Simulation summary

Crystal  Space group  System  Functional  Remark  Result
zinc-blende GaAs  F-43m  N on As's site next to a vacancy of Ga, in its lowest form at each charge  HSE06  -  (-2/-3) defect level above the top of the valence band 0.68 eV; d(ET − EV)/dp, -2/-3 level -4 meV/GPa; pressure dependence of the (-2/-3) level depth below EC, d(EC − ET)/dP 122 meV/GPa
wurtzite indium nitride  P63mc  Au incorporated on the In sublattice  r2SCAN  -  gold Bader net charge at a total defect charge of +2 0.47 e; gold Bader net charge at a total defect charge of +1 0.70 e
zinc blende gallium phosphide  F-43m  Mg–Mg defect pair (Mg_Ga–Mg_Ga), charge -1, spin 1/2, about C2v symmetry, nucleus: Mg with 4 P at 2.45 to 2.49 Å, part of the defect, 2.49 Å from the atom with the most spin, mean of 2 alike  HSE06  probably depends on the cell's size; the isotropic part lacks core polarization  isotropic part of the ²⁵Mg hyperfine tensor 3.30 MHz; axial component b of the ²⁵Mg hyperfine tensor (A∥ = A_iso + 2b) -1.08 MHz
PbZrO3  Pbam  Fe on Zr's site  r2SCAN  -  d_min(Fe–O), q = -4 1.99 Å; off-center displacement of Fe (charge state -4) 0.58 Å
the Si adatom on Si-terminated MnP-type PdSi(001)  -  ideal cut, lowest-energy termination  RPBE + transition-state theory with r2SCAN vibrations  the same calculation in r2SCAN missed its lab check on pure metals' adatoms; its lowest form is Si vacancy plus 2 × Si adatom; a lower path may exist; a lower form of the defect may exist; may depend on the cell's size; this ideal face wouldn't be stable in equilibrium; an unusually large prefactor, for which the harmonic approximation is untested  log10 of the defect diffusion coefficient along [010] in cm²/s at 300 °C -9.1
bare Cu(111)  -  N atom (in C6H18N3Sn; bonded to 2 C and Sn, and to Cu of the surface) of reacted Sn(NMe2)4 (split into C6H18N3Sn (on Cu) and C2H6N (on Cu)), coverage 0.67 per nm²  r2SCAN ΔSCF on r2SCAN+rVV10 geometries  not checked against measurements; other products may be lower  N 1s BE shift vs. N bonded to 2 C and Sn in Sn(NMe2)4(g) (WF of adsorbate-free surface added) -0.63 eV; initial-state ΔBE of N 1s (reference: N bonded to 2 C and Sn in Sn(NMe2)4 vapor, work function of the adsorbate-free surface added) 1.72 eV; final-state (screening) part of the N 1s shift (relative to N bonded to 2 C and Sn in gaseous Sn(NMe2)4, after adding the adsorbate-free surface's work function) -2.35 eV
amorphous InGaZnO_x (In/Ga/Zn molar ratio 5/1/6)  -  O atom (bonded to 1 In and 3 Zn; 3.37 Å from the defect) at an O vacancy holding one H (charge -1; as H on metal; the missing O was bonded to 3 In and 1 Zn; nearest metals Zn at 1.7 Å, In at 1.9 Å, In at 2.7 Å, Zn at 3.1 Å and In at 3.2 Å)  HSE06 on r2SCAN geometries  such values missed their lab check; a learned potential made the glass; metals trap two of the electrons, and in HSE06 such forms are almost never as stable as charge +1  NQCC C_Q for ¹⁷O -1.89 MHz
0.25 ML O(fcc)/Ir(111)-(2×2)  -  F atom (bonded to S; F-S 1.57 Å; one of 2 alike) of intact adsorbed SF4, adsorption density 0.98 nm⁻²  r2SCAN+rVV10  at best metastable, as a reacted form is lower  height above the topmost non-hydrogen atom of the adsorbate-free surface 2.2 Å